First-principles data

slab model of the tetragonal HfO₂ (110) surface (P42/nmc, free-standing, 8 cation layers), indexed on a 3.6 × 3.6 × 5.2 Å cell, with 2 H2O taken up on each face per 26 Å² cell / HSE06 on r2SCAN+rVV10 geometries (remark: not checked against measurements) / relative energy of the parent bulk polymorph, referenced to bulk monoclinic P21/c: 154.7 meV per cation
slab model of the tetragonal ZrO₂ (100) surface (P42/nmc, free-standing, 8 cation layers), indexed on a 3.6 × 3.6 × 5.2 Å cell, with 1 × (O replaced by 2 F) on each face per 37 Å² cell / LDA on r2SCAN+rVV10 geometries (remark: not checked against measurements) / relative energy of the parent bulk polymorph, referenced to bulk monoclinic P21/c: 54.7 meV per cation